DFT results

With r2SCAN, we obtain for selenium substituting for oxygen (SeO) in tetragonal hafnium dioxide (remark: this charge state isn't settled) a distance from the Se atom to its nearest neighbour, Hf (charge -2) of 2.48 Å, a displacement of the Se atom from the lattice site (charge -2) of 0.35 Å, a distance from the Se atom to its nearest neighbour, Hf (charge -3) of 2.52 Å and a displacement of the Se atom from the lattice site (charge -3) of 0.35 Å.